DFT results

Q: What does r2SCAN give for Al4BGaN6 [Cm, no. 8] (remark: doubtful: it includes the strain energy of another functional's geometry)?
A: The energy of mixing from GaAl2N3 and BAl2N3 in the Cm structure is 59.06 meV/atom.